First-principles data

crystal; system; functional; remark; result
W_Hf near the a-HfO2/monolayer WSe2 interface; d = 2.7 Å from interface 1 into a-HfO2, local coordination 7 × O; TASK; "one site in one model; one charge is only metastable; includes a wider rearrangement of the stack; not converged with the cell's size; the same calculation in HSE06 missed its lab check"; "Fermi level at the 0/-1 charge-state crossover, relative to the monolayer WSe2 VBM 2.07 eV; Fermi level at the -1/-2 charge-state crossover, relative to the monolayer WSe2 VBM 1.89 eV"
V_O near the a-Al2O3/1L-WSe2 interface; d = 2.5 Å from interface 2 into a-Al2O3, local coordination 3 × Al; r2SCAN+rVV10; "one site in one model; not converged with the cell's size; a lower structure may be missing; the same calculation in HSE06 missed its lab check"; Fermi level at the +2/0 charge-state crossover, relative to the monolayer WSe2 VBM 0.18 eV